Computed values

1. Y4CuC2S in P-6m2: r²SCAN interband ε2 (0.5 eV) 4.7, interband ε2 (0.75 eV) 6.0, interband ε2 (1 eV) 3.4, interband ε2 (1.25 eV) 9.9, interband ε2 (1.5 eV) 7.5, interband ε2 (2 eV) 14
2. Zn8Al in I4/mmm: r²SCAN interband ε2 (3 eV) 12, interband ε2 (5 eV) 1.6
3. SrAg2Au in Cmcm: r²SCAN interband ε2 (3 eV) 4.6, interband ε2 (5 eV) 4.2
4. Nb4InB2As in P-6m2: r²SCAN interband ε2 (3 eV) 16, interband ε2 (5 eV) 14
5. Ca3Pd2Ag3 in P-62m: r²SCAN interband ε2 (3 eV) 5.7, interband ε2 (5 eV) 3.7
6. YGeSi in Cmcm: r²SCAN interband ε2 (3 eV) 12, interband ε2 (5 eV) 10
7. Pd2AuZn3 in P4/mmm: r²SCAN interband ε2 (0.5 eV) 118, interband ε2 (0.75 eV) 43, interband ε2 (1 eV) 21, interband ε2 (1.25 eV) 9.7, interband ε2 (1.5 eV) 6.5, interband ε2 (2 eV) 4.6
8. LaInBi2 in P4/mmm: r²SCAN+rVV10 interband ε2 (0.5 eV) 100, interband ε2 (0.75 eV) 59, interband ε2 (1 eV) 33, interband ε2 (1.25 eV) 24, interband ε2 (1.5 eV) 21, interband ε2 (2 eV) 14
9. TiAu4In in Pmmm: r²SCAN interband ε2 (3 eV) 18, interband ε2 (5 eV) 7.5
10. K2TlTe2 in Ibam: r²SCAN+rVV10 interband ε2 (0.5 eV) 4.4, interband ε2 (0.75 eV) 0.91, interband ε2 (1 eV) 0.01, interband ε2 (1.25 eV) 1.1, interband ε2 (1.5 eV) 4.5, interband ε2 (2 eV) 4.2
11. Er4Ni13C4 in Cmmm: r²SCAN interband ε2 (3 eV) 12, interband ε2 (5 eV) 7.2
12. Ag5Al7 in Pm: r²SCAN interband ε2 (0.5 eV) 153, interband ε2 (0.75 eV) 86, interband ε2 (1 eV) 55, interband ε2 (1.25 eV) 38, interband ε2 (1.5 eV) 28, interband ε2 (2 eV) 22
13. Mg2RhAg2 in Cmmm: r²SCAN interband ε2 (0.5 eV) 41, interband ε2 (0.75 eV) 38, interband ε2 (1 eV) 39, interband ε2 (1.25 eV) 28, interband ε2 (1.5 eV) 19, interband ε2 (2 eV) 12
14. YSc3Rh in Pmmn: r²SCAN interband ε2 (0.5 eV) 42, interband ε2 (0.75 eV) 34, interband ε2 (1 eV) 28, interband ε2 (1.25 eV) 23, interband ε2 (1.5 eV) 22, interband ε2 (2 eV) 17
15. Ta6IrSb in Pm-3: r²SCAN interband ε2 (3 eV) 21, interband ε2 (5 eV) 12
16. Mg2Ir2In in Immm: r²SCAN interband ε2 (3 eV) 8.9, interband ε2 (5 eV) 9.9